{"formula": "rubidium tungsten oxide (RbW2O6)", "sg": "Fd-3m", "case": "+1.6% biaxial strain in the (001) plane", "xc": "revPBE", "remark": "doubtful: the average over energy may be far from the value at the Fermi level itself, and can even change the other way", "average DOS within approximately ±0.4 eV of the Fermi level [states/eV per atom]": 0.498}
{"formula": "tantalum niobium tungsten selenide (TaNbW2Se8)", "sg": "P-6m2", "xc": "DFT-PBE", "average DOS within approximately ±0.4 eV of the Fermi level [states/eV per atom]": 0.371}
{"formula": "zinc antimonide (Zn3Sb2)", "sg": "P4_2/nmc", "xc": "DFT-PBE", "average DOS within approximately ±0.4 eV of the Fermi level [states/eV per atom]": 0.137}
{"formula": "Sr3HfNb2O9", "sg": "P4/mmm", "xc": "LAK", "average DOS within approximately ±0.4 eV of the Fermi level [states/eV per atom]": 0.172}
{"formula": "TeSe", "sg": "P4/mmm", "xc": "DFT-r2SCAN", "average DOS within approximately ±0.4 eV of the Fermi level [states/eV per atom]": 0.581}
{"formula": "Co2IrNiAs2", "sg": "P-62m", "case": "-2% biaxial strain in the (0001) plane", "xc": "DFT-PBE", "remark": "doubtful", "average DOS within approximately ±0.4 eV of the Fermi level [states/eV per atom]": 0.912, "spin polarization near the Fermi level [%]": -50.89}
{"formula": "La3Rh2", "sg": "R-3", "xc": "BLYP", "average DOS within approximately ±0.4 eV of the Fermi level [states/eV per atom]": 0.884}
{"formula": "NiCu", "sg": "Pmmn", "xc": "DFT (LDA)", "remark": "doubtful", "average DOS within approximately ±0.4 eV of the Fermi level [states/eV per atom]": 0.989, "spin polarization near the Fermi level [%]": -16.03}
{"formula": "scandium iron aluminum oxide (Sc3Fe2AlO9)", "sg": "Cmmm", "xc": "LAK", "average DOS within approximately ±0.4 eV of the Fermi level [states/eV per atom]": 0.324, "spin polarization near the Fermi level [%]": -34.71, "maximum site-projected spin moment [μB]": 3.499}
{"formula": "In4Al2N3As3", "sg": "P3m1", "xc": "BLYP", "average DOS within approximately ±0.4 eV of the Fermi level [states/eV per atom]": 0.110}
{"formula": "intermetallic Ta2Fe3Ga", "sg": "P6_3/mmc", "xc": "PW91", "average DOS within approximately ±0.4 eV of the Fermi level [states/eV per atom]": 0.784, "spin polarization near the Fermi level [%]": 23.63, "maximum site-projected spin moment [μB]": 1.684}
{"formula": "titanium tantalum tungsten nitride (TiTaWN3)", "sg": "Pm", "case": "at 4.5 GPa", "xc": "rev-vdW-DF2", "average DOS within approximately ±0.4 eV of the Fermi level [states/eV per atom]": 0.201}
{"formula": "hafnium zirconium niobium oxide (Hf2ZrNbO8)", "sg": "Pmm2", "case": "+1.2% biaxial strain in the (010) plane", "xc": "DFT (LDA)", "remark": "doubtful", "average DOS within approximately ±0.4 eV of the Fermi level [states/eV per atom]": 0.251}
{"formula": "tantalum tin sulfide (TaSn4S10)", "sg": "P-3m1", "case": "+1.6% uniaxial strain along [1-100], other dimensions held", "xc": "DFT-r2SCAN", "average DOS within approximately ±0.4 eV of the Fermi level [states/eV per atom]": 0.170}
{"formula": "intermetallic FeCo6Pt7", "sg": "P4/mmm", "case": "at 10 GPa", "xc": "DFT-r2SCAN", "average DOS within approximately ±0.4 eV of the Fermi level [states/eV per atom]": 0.784, "spin polarization near the Fermi level [%]": -61.64, "maximum site-projected spin moment [μB]": 3.226}
{"formula": "InGaSeTe", "sg": "Cm", "case": "-1% biaxial strain in the (100) plane", "xc": "DFT-PBEsol", "average DOS within approximately ±0.4 eV of the Fermi level [states/eV per atom]": 0.405, "energy difference ΔE with respect to the unstrained lattice [meV atom⁻¹]": 1.831, "direction-averaged in-plane stress σ_ip (positive for tension) [GPa]": -1.107}
{"formula": "TiMo3Se4Te4", "sg": "P3m1", "case": "+2% biaxial strain in the (0001) plane", "xc": "DFT (LDA)", "average DOS within approximately ±0.4 eV of the Fermi level [states/eV per atom]": 0.316}
{"formula": "molybdenum rhenium sulfide (MoReS4)", "sg": "C2/m", "xc": "PBE+D3(BJ)", "average DOS within approximately ±0.4 eV of the Fermi level [states/eV per atom]": 0.413}
{"formula": "tantalum tungsten carbide (Ta5W2C7)", "sg": "R-3m", "xc": "r²SCAN+D3(BJ)-ATM", "average DOS within approximately ±0.4 eV of the Fermi level [states/eV per atom]": 0.343}
{"formula": "HfZr2TiSe8", "sg": "Pmm2", "xc": "rSCAN", "average DOS within approximately ±0.4 eV of the Fermi level [states/eV per atom]": 0.330, "spin polarization near the Fermi level [%]": 38.06, "maximum site-projected spin moment [μB]": 0.769}
{"formula": "Ga3Sb3N4As2", "sg": "Cm", "case": "on the lattice of Ga3Al3N4As2", "xc": "DFT-PBE", "average DOS within approximately ±0.4 eV of the Fermi level [states/eV per atom]": 0.144}
{"formula": "Ta2W2Se5Te3", "sg": "P3m1", "xc": "rev-vdW-DF2", "average DOS within approximately ±0.4 eV of the Fermi level [states/eV per atom]": 0.414}
{"formula": "SnSi5C4Ge2", "sg": "P3m1", "case": "+3% biaxial strain in the (10-10) plane, other dimensions held", "xc": "GFN1-xTB (tight binding)", "average DOS within approximately ±0.4 eV of the Fermi level [states/eV per atom]": 0.112, "energy difference ΔE with respect to the unstrained lattice [meV atom⁻¹]": 24.73, "direction-averaged in-plane stress σ_ip (positive for tension) [GPa]": 8.052}
{"formula": "B2 BePd", "sg": "Pm-3m", "xc": "WC", "remark": "doubtful", "average DOS within approximately ±0.4 eV of the Fermi level [states/eV per atom]": 0.338}